{"formula": "aqueous-phase Si–Si bond scission in the Si(SiH3)2F-SiH3 cluster model of Si through acid hydrolysis by H3O⁺", "case": "with 3 extra explicit water molecules and 1 M etchant, via an associative route", "xc": "ωB97M-V/SMD//B3LYP-D4", "remark": "this method missed its lab check; a structure keeps a stray imaginary mode; probably too high, as the hydronium must stay beside the bond", "electronic energy of the adduct intermediate relative to the separated reactants [kJ mol⁻¹]": 26.3}
{"formula": "attack of F⁻(aq) that cleaves the Ga–O linkage in Ga(OH)2(H2O)–OSi(OH)3 (a molecular model of gallium silicate)", "case": "plus 3 explicit H2O, etchant conc. 1 M, route beginning with attachment of the incoming group to the metal", "xc": "ωB97M-V/SMD//B3LYP-D4", "remark": "this method missed its lab check; includes the metal's uptake of water; the metal may hold too few waters; forms with a further bridge, which can be much lower, were left out", "Eel(intermediate) − Eel(separated reactants) with the bond intact and a new non-H2O ligand on the metal [kJ mol⁻¹]": -117.1, "ΔEel(TS2, Ga–O cleavage + 2 H transfers) vs. separated reactants [kJ mol⁻¹]": -47.6}